1. PtTe [R-3m], neutral N interstitial, 28-atom cell, Te-rich: LDA (remark: doubtful: it includes the strain energy of another functional's geometry) defect formation energy 2.33 eV
2. Mo2TiWTe8 [Pmm2], point defect V_Te^{×} (next to 1 Mo and 2 Ti), 24-atom cell, chemical potentials of the pure elements: rev-vdW-DF2 defect formation energy 1.72 eV
3. GeSi3O8 [C2], point defect O_i^{×}, 24-atom cell, chemical potentials of the pure elements: LDA (remark: doubtful: it includes the strain energy of another functional's geometry) defect formation energy 1.18 eV
4. Ba2LaTaO6 [R-3], neutral Ba vacancy, 40-atom cell, from the pure elements: MACE-MPA-0 (machine-learned potential) defect formation energy 6.17 eV
5. MoRe2O9 [Cmmm], point defect Mo_Re^{×}, 24-atom cell, chemical potentials of the pure elements: BLYP (remark: doubtful: it includes the strain energy of another functional's geometry) defect formation energy -1.15 eV
6. Ga2In3As5 [Cm], point defect V_Ga^{×} (site 2 of 2), 30-atom cell, chemical potentials of the pure elements: vdW-DF-cx (remark: doubtful: it includes the strain energy of another functional's geometry) defect formation energy 3.11 eV
7. LiH2N [C2], point defect V_Li^{×} (4-fold site), 32-atom cell, chemical potentials of the pure elements: PBE defect formation energy 3.55 eV
8. B1 lanthanum arsenide, point defect O_i^{×}, in the lanthanum-rich limit, using a cell of 32 atoms: vdW-DF (remark: doubtful: it includes the strain energy of another functional's geometry) defect formation energy -2.38 eV
9. Mo3WS8 [Pmm2], point defect V_S^{×} (site 1 of 4), 24-atom cell, chemical potentials of the pure elements: r2SCAN+D3(BJ)-ATM defect formation energy 3.41 eV
10. GaIn3O6 [R3], point defect V_In^{×} (site 1 of 3), 40-atom cell, chemical potentials of the pure elements: PBE defect formation energy 8.16 eV
11. chalcopyrite AgInSe2 [I-42d], neutral Ag vacancy, 32-atom cell, from the pure elements: r2SCAN+D3(BJ) (remark: doubtful: it includes the strain energy of another functional's geometry) defect formation energy 1.07 eV
12. GaInN2 [P3m1], point defect V_In^{×} (site 2 of 3), 36-atom cell, chemical potentials of the pure elements: PET-OMat-S (machine-learned potential) defect formation energy 5.87 eV
13. In3PAs2 [I-4m2], point defect V_As^{×}, -1.5% biaxial (001) strain, 30-atom supercell, elemental reference states: revPBE (remark: doubtful: it includes the strain energy of another functional's geometry) defect formation energy 1.38 eV
14. Zr4C3N [R-3m], point defect V_C^{×} (site 2 of 2), 32-atom cell, chemical potentials of the pure elements: PET-MAD-S 1.6 (machine-learned potential) defect formation energy 1.58 eV
15. Ga3InSe4 [P3m1], point defect V_In^{×}, 32-atom cell, chemical potentials of the pure elements: PBE+D3(BJ) defect formation energy 2.90 eV
16. PtIr [R-3m], point defect Pt_Ir^{×}, in the iridium-rich limit, using a cell of 32 atoms: optB88-vdW (remark: doubtful: it includes the strain energy of another functional's geometry) defect formation energy -0.28 eV
17. Mo2S3Se [P3m1], neutral S-on-Mo antisite (next to 6 S), 24-atom cell, from the pure elements: r2SCAN+D3(BJ)-ATM defect formation energy 6.75 eV
18. GeSi7 [R3m], neutral Si vacancy (site 3 of 7), 32-atom cell, Si-rich: PET-MAD-S 1.6 (machine-learned potential) defect formation energy 3.16 eV
19. orthorhombic palladium diselenide, point defect Cu_i^{×}, in the selenium-rich limit, using a cell of 24 atoms: PET-MAD-S 1.6 (machine-learned potential) (remark: doubtful: it includes the strain energy of another functional's geometry) defect formation energy 1.01 eV
20. Sn2GeSe6 [C2/m], point defect Ge_Se^{×} (next to 1 Ge and 2 Sn), 27-atom cell, chemical potentials of the pure elements: r²SCAN (remark: doubtful: it includes the strain energy of another functional's geometry) defect formation energy 1.02 eV
21. TaSe2, neutral Ta vacancy in a sheet, 36-atom cell, Se-rich: PET-OMAD-S (machine-learned potential) defect formation energy 0.79 eV
22. Al2Ga2GeO8 [Cm], point defect V_Ga^{×} (4-fold site), 26-atom cell, chemical potentials of the pure elements: PBEsol defect formation energy 9.53 eV
23. HZO [P21/m], point defect V_O^{×} (site 2 of 4), 24-atom cell, chemical potentials of the pure elements: LDA (remark: doubtful: it includes the strain energy of another functional's geometry) defect formation energy 7.03 eV
24. HfZrPtS6, neutral Hf vacancy in a sheet, 36-atom cell, from the pure elements: PBE defect formation energy 8.57 eV